Computed values

Compound  Space group  System  Functional  Remark  Result
Hf$_2$MoN$_6$Zr$_3$  P$\bar{6}$2m  -  HSE06  -  heat of formation -1.53 eV atom⁻¹
Ag$_2$GeSeTe$_2$  Cmc2$_1$  -  r2SCAN  -  calculated bandgap energy 0.17 eV
AgI$_4$In  I$\bar{4}$  -  PBEsol  -  c$_{13}$ 6.75 GPa; c$_{33}$ 14.00 GPa; c$_{44}$ 7.18 GPa; ν$_{VRH}$ 0.240; polycrystalline longitudinal elastic wave velocity v$_l$ 1.647 km/s; transverse elastic wave velocity in the polycrystal 0.963 km/s
FeO$_2$ (iron dioxide)  P4$_2$nm  +1.6% uniaxial strain along [100], other dimensions held  PBE0  -  magnetization M 0.00 μB/atom
BaPtSn$_2$  R$\bar{3}$m  -  MACE-MPA-0 (machine-learned potential)  -  heat of formation -0.74 eV atom⁻¹
Al$_2$Li$_2$Se$_3$Te  C2  -  r2SCAN  -  electron effective mass m* 0.37 m0
Hg$_3$Se$_2$Te$_2$Zn  R3m  -  PBEsol  -  bulk modulus B$_0$ 48 GPa
LiCdInSe3  Cm  +1.2% biaxial strain in the (001) plane  M05-2X  -  calculated bandgap energy 4.29 eV
Ge$_2$Mg$_4$PdPt  P$\bar{6}$m2  -  PBEsol  -  c$_{33}$ 146.6 GPa; c$_{44}$ 42.26 GPa; ν$_{VRH}$ 0.277; polycrystalline longitudinal elastic wave velocity v$_l$ 4.883 km/s; transverse elastic wave velocity in the polycrystal 2.713 km/s; Debye temperature derived from elastic moduli 346.0 K
CaCuGe  P$\bar{6}$m2  on the lattice of SrCuGe  PBEsol  doubtful: two programs disagree under PBEsol  c-axis resistivity–mean free path product 23.85 10⁻¹⁶ Ω m²
LaCu2InO4  P-3m1  -  HSE06  -  softest optical mode frequency at q = 0 (negative if unstable) 33.00 cm-1
GaNb  Cmcm  -  HSE06  -  cell volume per atom 16.4 Å³ per atom